Computed values

MoSe4W, atomically thin sheet, uniaxially strained in-plane by -0.75%, normal to a shortest lattice vector by GGA-PBEsol => IP 5.24 eV
WMoS4, sheet by r²SCAN => IP 6.05 eV